Within HSE06, the (001) face of RaAg2SiSe4 (I222) (12.5 Å slab) is found to have a calculated Eg (direct) of 1.925 eV.